crystal & symmetry & system & theory & remark & result \\
\hline
freestanding ZrO$_2$ membrane with (010) faces and 6 cation layers, derived from the monoclinic P21/c polymorph & - & adsorbate density 2 NH$_3$/27 Å² on each face & one-shot HSE06 on r2SCAN+rVV10 orbitals and geometries & not checked against measurements; sensitive to the arrangement of H; the k-mesh can miss a band edge & mean ionization potential (IP) of the top and bottom surfaces 5.33 eV; average electron affinity (EA) of the top and bottom surfaces 0.61 eV; computed band gap E$_g$ (counting any surface states) 4.72 eV \\
bare Ru(0001) & - & reaction Ta(NMe2)5 → Ta(NMe2)4* + NMe2* (dissociative adsorption), 1.01 nm² cell & r2SCAN+rVV10 & this method missed its lab check on barriers; crowded by its periodic images; other bonds change too & ΔE‡_rev 0.58 eV \\
the gas-phase reaction NbCl2 → NbCl + Cl & - & - & ωB97M-V//PBE0-D3(BJ) & not checked against measurements & reaction enthalpy for bond cleavage at 298 K 489.4 kJ mol⁻¹; Gibbs energy change on reaction at 298 K and 1 bar 454 kJ mol⁻¹; Gibbs energy change on reaction at 500 K and 1 bar 429 kJ mol⁻¹; Gibbs energy change on reaction at 700 K and 1 bar 403 kJ mol⁻¹ \\
V_O in amorphous In-Ga-O (In:Ga = 1:1 at. ratio) & - & 180-atom supercell, sample 3 & DFT-r2SCAN & a learned potential made the glass; not checked against measurements & average site energy over all O sites, referenced to the lowest-energy configuration found, q = +2, local relaxation only 1.82 eV; std. dev. of the energy over all O sites, charge +2, locally relaxed structures 0.83 eV \\
Ag diffusion in bulk fcc Au & - & - & DFT-PBEsol & the same calculation in r2SCAN missed its lab check & E$_m$ of the Ag–vacancy complex on Au sites 0.69 eV \\
Sn$_2$La & Cmmm & r²SCAN meta-GGA geometry, axes labelled b, c, a from longest to shortest & r2SCAN+SOC & - & ballistic conductance per unit area across the (111) plane 0.391 ×10¹⁵ S/m² \\
symmetric tilt grain boundary in hcp Os with tilt axis [1-100] and grain boundary plane (11-26) & - & - & DFT-r2SCAN & this method missed its lab check & excess energy of the grain boundary per unit area 2.413 J/m2; area-normalised excess volume 0.32 Å \\
H-terminated Si(110) (one H per top-layer Si atom) & - & Mo atom (in Cl2HMoO2; bonded to 2 O, H and 2 Cl) of reacted MoO2Cl2 (turned into Cl2HMoO2 (with H from the slab, on Si)), adsorbate coverage of 0.80 per nm² & r2SCAN on r2SCAN+rVV10 geometries & other products may be lower & net Bader charge of the molybdenum atom in the ground state 2.32 e \\